Simulation summary

Calculations on decomposition of adsorbed Ni(CH3)Cl to adsorbed NiCl and adsorbed CH3 on the Ni(111) surface with rev-vdW-DF2 yield a transition-state Ni–C bond length for the bond being broken of 2.70 Å, a ν_imag of the transition state (magnitude, slab frozen) of 88 1/cm, a net atomic Bader charges summed over the adsorbate in the transition state of -0.42 e and a ZPE difference between transition state and initial state of -0.02 eV. Calculations on a defect pair of Pt on a lattice site and S on a lattice site (Pt_Si–S_Si) in diamond cubic Si [Fd-3m, #227] (charge +1, spin 1/2, about C1 symmetry, nucleus: Si with 1 Pt at 2.33 Å and 3 Si at 2.34 to 2.41 Å, 2.33 Å from the atom with the most spin) with r2SCAN on HSE06 geometries (remark: the isotropic part lacks core polarization) yield an isotropic ²⁹Si hyperfine parameter A_iso of -35.6 MHz and a b(²⁹Si) (A∥ = a + 2b) of -7.16 MHz.